Simulation summary

r²SCAN+rVV10 predicts that CeCsSe4Si (P2_12_12_1, orthorhombic) has a formation energy of -1.49 eV per atom. r²SCAN+rVV10 predicts that S6Sb3V (C2/m, monoclinic) (remark: the magnetic order is undecided) has a magnetic moment of 0.20 μB per atom. r2SCAN meta-GGA predicts that ZrN (P63/mmc) has a shear modulus of 175 GPa and a Young's modulus of 427 GPa. Experiment gives ZrN (Fm-3m) a shear modulus of 160 GPa. Experiment gives ZrN (fcc, Fm-3m) a Young's modulus of 510 GPa. r²SCANh gives lithium iron fluorosulphate (LiFe(SO4)F) (P-1, triclinic) (remark: the magnetic order is undecided) a magnetic moment of 0.00 μB per atom. r²SCAN+U gives Ni2O5Y2 (I4/mmm, tetragonal) a calculated least direct gap of 1.94 eV. r2SCAN meta-GGA predicts that Pt2SbSc5 (I4/mcm, tetragonal) (spin-paired calculation) has a density of 7.25 g/cm³, a cohesive energy of 5.30 eV/atom and a states at Fermi level of 0.645 per eV per atom. r²SCAN+rVV10 predicts that ordered Hg0.5Cd0.5O (Pmma, orthorhombic) has a bulk modulus of 116 GPa. HSE06 hybrid DFT predicts that Br32Cd17 (R-3, rhombohedral) has a calculated least direct gap of 0.37 eV. r²SCAN+rVV10 predicts that barium titanium borate (BaTi(BO3)2) (R-3c, rhombohedral) has a density of 4.24 g/cm³, an energy above competing phases of 7 meV/atom and a cohesive energy of 6.78 eV/atom. r²SCAN+rVV10 gives MnZrSe3 (Pnma) a calculated band gap of 0.42 eV. r2SCAN meta-GGA predicts that GaMn2Ni (I4/mmm, tetragonal) has a density of 7.60 g/cm³, an energy above competing phases of 54 meV/atom, a cohesive energy of 3.72 eV/atom and a states at Fermi level of 0.64 per eV per atom. r2SCAN meta-GGA predicts that the (10-10) face of ordered Mg0.5Zn0.5Mn (P3m1, trigonal) has a surface energy of 1.20 J/m². r2SCAN meta-GGA predicts that P2S4Se (C2, monoclinic) has a density of 2.46 g/cm³, an energy above competing phases of 47 meV/atom and a cohesive energy of 3.16 eV/atom. r2SCAN meta-GGA gives Dy2Eu3Si3 (I422, tetragonal) a formation energy of -0.66 eV per atom. HSE06 hybrid DFT predicts that 1T-GeS2 (P-3m1) has a calculated least direct gap of 2.00 eV and a calculated band gap with spin-orbit coupling of 1.36 eV. When GeS2 (amorphous) is measured, the optical gap is 3.15 eV. G0W0 with the Bethe-Salpeter equation (from r²SCAN) gives C14H6N6Se (P-1) a calculated optical gap by G0W0 and the Bethe-Salpeter equation of 1.12 eV, an energy of the lowest direct exciton by G0W0 and the Bethe-Salpeter equation of 1.16 eV and a calculated binding energy of the exciton that the optical gap counts of 0.56 eV. r2SCAN meta-GGA predicts that the (112) face of CoMn3Sc2 (Cmcm, orthorhombic) has a work function of 3.41 eV. r2SCAN meta-GGA predicts that WO (P-3m1) has a volume of 13.0 Å³ per atom. r²SCAN+U gives 1T-manganese dioxide (P-3m1, trigonal) a magnetic moment of 1.00 μB per atom. r2SCAN meta-GGA gives HMn3Rh (P-4m2, tetragonal) a bulk modulus of 117 GPa. r²SCAN+rVV10 gives MgSc2Te6W (P-1, triclinic) a magnetic moment of 0.00 μB per atom. r²SCAN+DMFT at 600 K with a fixed double counting predicts that TiMoMn2 (Fm-3m) (double counting: fixed, bands: r2scan, kelvin: 600) has a magnetic ions' share of the states at the poorer edge of the gap by DMFT, taken as 0 if there is no gap or a wide band sets it of 0.00 %. r2SCAN meta-GGA predicts that CoF6Zn (Fm-3m, cubic) has a volume of 14.2 Å³ per atom. r2SCAN meta-GGA gives As4Co3Ga4MnO12Sr8 (P-42m, tetragonal) a shear modulus of 57 GPa and a Young's modulus of 142 GPa.